BaCu2O2 (I41/amd) / PW91 / calculated energy band gap: 1.43 eV